DFT results

An interstitial K atom (Kᵢ) in tetragonal rutile tin dioxide was studied in HSE06, where its nearest-neighbour K–O distance, charge state +1 equals 2.23 Å.
K on Sn's site in α-SnO (P4/nmm) was studied in DD-RSH-CAM, where its nearest-neighbour K–O distance, charge state -1 equals 2.58 Å and its K displacement from the ideal lattice site, charge state -1 equals 0.29 Å.
Within r2SCAN, an interstitial K atom (Kᵢ) in quartz (silica) (P3₂21) (remark: this charge state isn't settled) is found to have a nearest-neighbour K–O distance, charge state 0 of 2.41 Å.
Within HSE06, an interstitial K atom (Kᵢ) in Cu₂O (cuprous oxide) (Pn3̄m) (remark: the guest may have taken a host atom's site; this charge state isn't settled) is found to have a nearest-neighbour K–O distance, charge state +1 of 2.40 Å.
Within r2SCAN, K on Mg's site in MgO (Fm-3m) is found to have a nearest-neighbour K–O distance, charge state 0 of 2.23 Å and a K displacement from the ideal lattice site, charge state 0 of 0.04 Å.
Within DD-RSH-CAM, substitutional K on the Hf site (KHf) in m-hafnium oxide is found to have a nearest-neighbour K–O distance, charge state -3 of 2.31 Å and a K displacement from the ideal lattice site, charge state -3 of 0.11 Å.
Within r2SCAN, substitutional K on the Ta site (KTa) in B-tantalum pentoxide (remark: this charge state isn't settled) is found to have a nearest-neighbour K–O distance, charge state -4 of 2.31 Å and a K displacement from the ideal lattice site, charge state -4 of 0.11 Å.
An interstitial K atom (Kᵢ) in ZnInGaO₄ (indium gallium zinc oxide) (R3m) was studied in r2SCAN, where its nearest-neighbour K–O distance, charge state +1 equals 2.28 Å.
An interstitial K atom (Kᵢ) in rutile titanium dioxide was studied in HSE06, where its nearest-neighbour K–O distance, charge state +1 equals 2.27 Å and its nearest-neighbour K–O distance, charge state 0 equals 2.28 Å.
Interstitial K in ZrSiO4 (I41/amd) was studied in DD-RSH-CAM (remark: this charge state isn't settled), where its nearest-neighbour K–O distance, charge state -1 equals 2.19 Å.
An interstitial K atom (Kᵢ) in monoclinic zirconia was studied in HSE06 (remark: this charge state isn't settled), where its nearest-neighbour K–O distance, charge state -1 equals 2.24 Å.
An interstitial K atom (Kᵢ) in beta-gallium oxide was studied in HSE06, where its nearest-neighbour K–O distance, charge state +1 equals 2.17 Å.